α-cristobalite SiO2(101) surface with 4.9 single silanol groups per nm², S atom (in C2H7NSSb; bonded to H and Sb) of the adsorbed product of the step O-Sb(NMe2)2* + H2S → O-Sb(NMe2)(SH)* + HNMe2 (earlier: Sb(NMe2)3 binds at O-H and loses NMe2 as HNMe2), coverage 0.61 × 10¹⁴ cm⁻² by PBEsol ΔSCF on r2SCAN+rVV10 geometries (remark: its lab check passed, but had no case like this; the product may have lower forms; less sure, as electrons probably drifted into a level that the hole pulls down) => binding energy Eb of the sulfur 2p3/2 level with respect to the vacuum level of the surface without adsorbates (calibrated to one measured line) 168.56 eV
amorphous Ga-Zn mixed oxide with a molar Ga-to-Zn ratio of 1:2, O atom (bonded to 2 Ga and 1 Zn; 3.51 Å from the defect) at an O vacancy (charge 0; the missing O was bonded to 1 Ga and 3 Zn; nearest metals Zn at 1.5 Å, Ga at 1.7 Å, Zn at 2.2 Å, Zn at 2.2 Å and Zn at 3.3 Å) by HSE06 on r2SCAN geometries (remark: such values missed their lab check; a learned potential made the glass) => NQCC C_Q for ¹⁷O 5.71 MHz
m-HfO2(-111) surface with mixed hydroxylation, 2.3 bridging and 2.3 terminal OH per nm², reaction O-H* + V(NMe2)4 → O-V(NMe2)3* + HNMe2 (first ligand exchange), surface cell area 1.31 nm² by HSE06-D3(BJ)//r2SCAN+rVV10 (remark: r2SCAN+rVV10 missed its lab check on barriers; a lower path may exist) => activation barrier from the adsorbed state 0.33 eV, relative energy of the transition state (zero = separated reactants) -1.22 eV, activation energy of the reverse reaction starting from the adsorbed products 1.02 eV
RuAl (Pm-3m), pair of hydrogen and oxygen interstitials, CsCl-type, 108 sites, 2.42 Å separation, no host atom shared as a neighbour, H surrounded by 2 Ru and 2 Al, O by 2 Al and 2 Ru by r2SCAN meta-GGA => relaxation volume difference ΔΩ_rel (pair minus sum of isolated defects) 0.0 Å3, maximum displacement d_max of the host atoms 0.32 Å, net Bader charge of hydrogen -0.54 e, closest H-Ru contact 1.74 Å, net Bader charge of oxygen -1.42 e, closest O-Al contact 1.81 Å
gas-phase dissociative electron attachment e⁻ + Zr(NMe2)2 → Zr(NMe2)⁻ + NMe2 by CCSD(T)//ωB97X-D3(BJ) (remark: not checked against measurements; a ground state's spin is unsure) => thermodynamic threshold (T = 0 K) 3.42 eV
tetragonal (P4mm) PbZr0.5Ti0.5O3(001) sandwiched between short-circuited Pd(001) electrodes, 16 cation planes thick, ending in (Zr,Ti)O2 below and PbO above, ordered alloy, fcc Pd strained to fit the film, single domain, polarized toward the top interface by RPBE on r2SCAN+rVV10 geometries (remark: the same calculation in HSE06 missed its lab check; sensitive to the k-mesh; sensitive to spin) => conduction-band offset from the electrode Fermi level (P away from the interface) 1.60 eV, n-type Schottky barrier with polarisation pointing towards the interface 1.83 eV, hole Schottky barrier height with polarization pointing away from the interface 0.88 eV, p-type SBH (polarization into the interface) 0.66 eV
Mg+Nb co-substituted ZrO2 with the tetragonal P42/nmc structure (cation-site fractions: 6.25% Mg, 12.5% Nb), 0 GPa, Zr26Nb4Mg2O64 quasirandom supercell, single configuration by r2SCAN+rVV10 (remark: this method missed its lab check) => average low-frequency dielectric constant at constant strain 54.6, minimum principal static dielectric constant (clamped, constant strain) 18.7, intermediate principal component of the static permittivity tensor (clamped) 65.5, largest principal static dielectric constant at fixed strain 79.5
a shorted capacitor of wurtzite GaN (0001) between NiO2-ended LaNiO3(001) electrodes, 8 cation planes thick, cubic perovskite LaNiO3 strained to fit the film, single domain by r2SCAN+rVV10 (remark: not checked against measurements; an electrode reconstructed; an interface reacted) => Pz(film center)/Pz(bulk) 100 %
beta-Si3N4 (0001) (clean surface), Sn atom (bonded to 4 N, and to N of the surface) of intact adsorbed Sn(NMe2)4, coverage 0.67 × 10¹⁴ cm⁻² by r2SCAN on r2SCAN+rVV10 geometries (remark: the surface is metastable, as it has a lower form; less sure, as electrons probably drifted into a level that the hole pulls down) => Q_Bader of Sn (final state, incl. core-hole charge) 2.28 e, increase in the adsorbate's Bader electron population with the core hole (an overestimate of the charge transfer) 0.37
amorphous In-Ga mixed oxide with a molar In-to-Ga ratio of 1:5, Ga atom (bonded to 4 O at 1.81 to 1.84 Å), sample 5, generated by quenching, no defect introduced by r2SCAN with semicore states (remark: such values missed their lab check; a learned potential made the glass) => ⁷¹Ga quadrupole coupling C_Q (eQV_zz/h) 11.4 MHz
gaseous InMe2(OSiH3), name: dimethyl(siloxo)indium by binary-encounter-Bethe (BEB) theory on G0W0 levels//ωB97X-D3(BJ) (remark: not checked against measurements) => total electron-impact ionization cross section at 70 eV 16.9 Å², total electron-impact ionization cross section at 100 eV 16.4 Å², total electron-impact ionization cross section at 200 eV 13.2 Å², total electron-impact ionization cross section at 500 eV 7.88 Å², total electron-impact ionization cross section at 1000 eV 4.82 Å²
CdTe (F-43m), isotropic in-plane tensile strain, (110) orientation, out-of-plane lattice spacing optimized by HSE06 on r2SCAN geometries (remark: past the first instability in r2SCAN; on a coarse k-mesh that may miss the band edges) => band gap at the r2SCAN maximum stress 0.25 eV
uncovered Mo(110) surface, reaction CCTBA → CO* + C11H10Co2O5* (dissociative adsorption), surface cell area 1.12 nm² by rev-vdW-DF2//r2SCAN+rVV10 (remark: not checked against measurements) => precursor-state adsorption energy before reaction (negative = bound) -5.41 eV, product energy referenced to the separated reactants -5.10 eV, reaction energy at the most stable site found, from separated reactants to product -7.22 eV
exit-channel complex of the gas-phase Rh(C2H5)Cl2 + Zn(C2H5)2 → Rh(C2H5)2Cl + Zn(C2H5)Cl ligand exchange, singlet spin state by PBE0-D3(BJ)//ωB97X-D3(BJ) (remark: not checked against measurements; a ground state's spin is unsure) => 298 K enthalpy referenced to the isolated reactants -243.7 kJ mol⁻¹
gaseous GaBr3(CO), name: tribromo(carbonyl)gallium by G0W0@ωB97X-D3(BJ)//ωB97X-D3(BJ) (remark: not checked against measurements) => IE of occupied level 8, numbered from the top with degenerate levels merged 21.2 eV, IE of occupied level 9, numbered from the top with degenerate levels merged 23.9 eV, IE of occupied level 10, numbered from the top with degenerate levels merged 24.5 eV, IE of occupied level 11, numbered from the top with degenerate levels merged 27.8 eV, IE of occupied level 12, numbered from the top with degenerate levels merged 27.8 eV, IE of occupied level 13, numbered from the top with degenerate levels merged 37.6 eV
rock-salt ZrN, vacancy-mediated F diffusion on the N sublattice, path: the lowest for long-range travel by r2SCAN meta-GGA (remark: not checked against measurements) => minimum eigenvalue of ΔPij = Pij(saddle) − ⟨Pij(ground state)⟩, averaged over orientations, P being the elastic dipole tensor (positive for expansion) 3.6 eV, second-largest eigenvalue of the migration dipole tensor P_sad − ⟨Pgs⟩, ground state averaged over its orientations, positive sign for dilation 9.7 eV, largest eigenvalue of ΔPij = Pij(saddle) − ⟨Pij(ground state)⟩ averaged over orientations (positive for lattice expansion) 18.0 eV